First-principles data

Q: What does PBEsol give for TaWN2(11-20) in P-6m2, hexagonal (8.7 Å film)?
A: The mean nearest-neighbor separation is 2.110 angstrom, the film thickness (nucleus to nucleus) is 7.125 angstrom and the shortest interatomic distance is 2.022 angstrom.

Q: What does PBEsol give for Ti2NCl(10-10) in P-3m1, trigonal (5.3 Å film)?
A: The mean nearest-neighbor separation is 2.212 angstrom, the film thickness (nucleus to nucleus) is 4.704 angstrom and the shortest interatomic distance is 2.058 angstrom.

Q: What does PBE give for alpha-Li2O(111) (5.3 Å film)?
A: The mean nearest-neighbor separation is 1.994 angstrom, the film thickness (nucleus to nucleus) is 3.937 angstrom and the shortest interatomic distance is 1.988 angstrom.

Task: estimate the PBEsol result for MgZrSb2(11-20) in R-3m, rhombohedral (4.0 Å film).
Answer: mean nearest-neighbor separation 2.810 angstrom, film thickness (nucleus to nucleus) 2.775 angstrom and shortest interatomic distance 2.800 angstrom

Q: What does PBE give for the (10-10) surface of wurtzite ZnS in P63mc (16.7 Å film)?
A: The mean nearest-neighbor separation is 2.321 angstrom, the film thickness (nucleus to nucleus) is 14.76 angstrom and the shortest interatomic distance is 2.223 angstrom.

Task: estimate the PBE+D3(BJ) result for a 2D sheet of BiSbBr6 in R3, rhombohedral (2 layers).
Answer: mean nearest-neighbor separation 2.836 angstrom, thickness d from the bottommost to the topmost atom 9.730 angstrom and mean interlayer d-spacing 6.410 angstrom

Q: What does PBE+D3(BJ) give for a 2D sheet of 1T-SnSe2 in P-3m1, trigonal (5 layers)?
A: The mean nearest-neighbor separation is 2.726 angstrom, the thickness d from the bottommost to the topmost atom is 27.30 angstrom and the mean interlayer d-spacing is 6.029 angstrom.

Task: estimate the PBEsol result for rocksalt ScN(001) (6.7 Å film).
Answer: mean nearest-neighbor separation 2.178 angstrom, film thickness (nucleus to nucleus) 4.372 angstrom and shortest interatomic distance 2.171 angstrom